Computed values

crystal	space group	theory	K_0 [GPa]
L21 MnCo2Si	-	r2SCAN	238
Au2CuSn3	No. 194	PET-MAD-S 1.6 (machine-learned potential)	81